Simulation summary

silicon (Si) [Fd-3m, No. 227], brittle cleavage along a (111) sheet of Mg solutes occupying Si lattice sites, 1.95 Mg per nm² or 1 per 4 primitive cells of the plane, neutral cell, cut between atomic planes 2.36 Å apart; DFT (r2SCAN) (remark: on a k-mesh that may miss the band edges); theoretical band-gap energy at an unrelaxed cleavage opening of 2.2 Å 0.00 eV